Simulation summary

formula, space group, system, theory, result
MnCu, P4/mmm, (101) surface, r2SCAN meta-GGA, work function 4.54 eV
orthorhombic SrY2ZnO5, Pna21, -, r²SCAN+rVV10, net magnetic moment 0.00 μB/atom
rhombohedral Ag3(PF6)Te, R-3, -, r2SCAN meta-GGA, calculated band gap 2.39 eV
monoclinic Mn5NiSi6, P21, -, r2SCAN meta-GGA, net magnetic moment 0.77 μB/atom